Calculated properties

| formula | functional | remark | eWF [eV] |
|---|---|---|---|
| Hf3La on amorphous HfSiO4 | r2SCAN | a learned potential made the glass; this method failed a lab check: effective work function on HfO₂ | 3.747 |